Calculated properties

| Crystal | Case | Method | Remark | Bond distance R(N–C) [Å] | Nitrogen–carbon bond distance to the surface [Å] | Vertical distance above the highest heavy atom of the adsorbate-free surface [Å] |
|---|---|---|---|---|---|---|
| α-cristobalite SiO2(101) with 2.4 OSiMe3 and 2.4 OH per nm² | N atom (in C2H6N; bonded to 2 C, and to C of the surface) of reacted Sn(NMe2)4 (split into C4H12N2Sn (with no bond to the surface), C2H6N (on Si) and C3H9N (with CH3 from the slab, with no bond to the surface)), coverage 0.61 per nm² | r2SCAN+rVV10 | one of several forms of this termination; other products may be lower | 1.46 | 1.46 | 4.8 |